{"compound": "gas-phase dissociative ionization e⁻ + WOCl4(PMe3) → WOCl4 + PMe3⁺ + 2 e⁻", "method": "ωB97M-V//ωB97X-D3(BJ)", "remark": "not checked against measurements", "thermochemical threshold energy at 0 K [eV]": 8.85}
{"compound": "gas-phase dissociative ionization e⁻ + Y(iPr-fmd) → Y⁺ + iPr-fmd + 2 e⁻", "system": "iPr-fmd: N,N'-diisopropylformamidinato", "method": "B2GP-PLYP-D3(BJ)//ωB97X-D3(BJ)", "remark": "not checked against measurements; a ground state's spin is unsure", "thermochemical threshold energy at 0 K [eV]": 10.97}
{"compound": "gas-phase ion-pair formation e⁻ + ZnMeBr → ZnBr⁻ + CH3⁺ + e⁻", "method": "ωB97M-V//ωB97X-D3(BJ)", "remark": "not checked against measurements", "thermochemical threshold energy at 0 K [eV]": 10.67}
{"compound": "dissociative electron capture by gaseous BCl2(OH2) to give BCl(OH2) + Cl⁻", "method": "CCSD(T)//ωB97X-D3(BJ)", "remark": "not checked against measurements; a ligand is only loosely held, with no true bond", "thermochemical threshold energy at 0 K [eV]": -0.03}
{"compound": "gas-phase dissociative ionization e⁻ + 1,3,5-C6H3F3 → C6H3F2⁺ (SMILES Fc1c[c]cc(F)c1) + F + 2 e⁻", "system": "parent molecule: 1,3,5-trifluorobenzene", "method": "B2GP-PLYP-D3(BJ)//ωB97X-D3(BJ)", "remark": "this method's mean absolute error is over its lab check's limit", "thermochemical threshold energy at 0 K [eV]": 14.29}
{"compound": "gas-phase dissociative electron attachment e⁻ + TiCl4(NCMe) → TiCl3(NCMe) + Cl⁻", "system": "NCMe: acetonitrile", "method": "ωB97M-V//ωB97X-D3(BJ)", "remark": "not checked against measurements", "thermochemical threshold energy at 0 K [eV]": -0.69}
{"compound": "gas-phase dissociative electron attachment e⁻ + ZrCl3(StBu) → ZrCl2(StBu) + Cl⁻", "method": "r²SCAN-D4//ωB97X-D3(BJ)", "remark": "not checked against measurements", "thermochemical threshold energy at 0 K [eV]": 1.51}
{"compound": "gas-phase dissociative electron attachment e⁻ + YEtCl2 → YEtCl + Cl⁻", "method": "PBE0-D3(BJ)//ωB97X-D3(BJ)", "remark": "not checked against measurements", "thermochemical threshold energy at 0 K [eV]": 1.92}
{"compound": "gas-phase electron-impact dissociative ionization e + MoH(CO)4 → MoH(CO)3⁺ + CO + 2e", "method": "r²SCAN-D4//ωB97X-D3(BJ)", "remark": "not checked against measurements", "thermochemical threshold energy at 0 K [eV]": 9.06}
{"compound": "the gas-phase dissociative electron attachment e⁻ + ZnH(SMe) → ZnH⁻ + SMe", "method": "B2GP-PLYP-D3(BJ)//ωB97X-D3(BJ)", "remark": "not checked against measurements", "thermochemical threshold energy at 0 K [eV]": 2.60}
{"compound": "dissociative electron capture by gaseous NbF2Cl3 to give NbF2Cl2 + Cl⁻", "method": "B2GP-PLYP-D3(BJ)//ωB97X-D3(BJ)", "remark": "not checked against measurements", "thermochemical threshold energy at 0 K [eV]": -0.20}
{"compound": "the gas-phase dissociative ionization e⁻ + Mg(OAc) → Mg⁺ + OAc + 2 e⁻", "method": "CCSD(T)//ωB97X-D3(BJ)", "remark": "not checked against measurements", "thermochemical threshold energy at 0 K [eV]": 11.33}
{"compound": "gas-phase dissociative electron attachment e⁻ + CuCp(OH2) → CuCp⁻ + H2O", "method": "PBE0-D3(BJ)//ωB97X-D3(BJ)", "remark": "not checked against measurements; a structure keeps a stray imaginary mode", "thermochemical threshold energy at 0 K [eV]": -0.03}
{"compound": "gas-phase EI fragmentation pathway RuI(CO)2 + e⁻ → Ru(CO)2 + I⁺ + 2e⁻", "method": "ωB97M-V//ωB97X-D3(BJ)", "remark": "not checked against measurements; includes a large, rough spin-orbit shift", "thermochemical threshold energy at 0 K [eV]": 13.13}
{"compound": "the gas-phase dissociative ionization e⁻ + TiCl3(OSiMe3) → TiCl3⁺ + OSiMe3 + 2 e⁻", "method": "ωB97M-V//ωB97X-D3(BJ)", "remark": "not checked against measurements", "thermochemical threshold energy at 0 K [eV]": 13.79}
{"compound": "dipolar dissociation (DD) channel e⁻ + IrF2 → F⁻ + [IrF]⁺ + e⁻ (gas phase)", "method": "B2GP-PLYP-D3(BJ)//ωB97X-D3(BJ)", "remark": "not checked against measurements", "thermochemical threshold energy at 0 K [eV]": 10.90}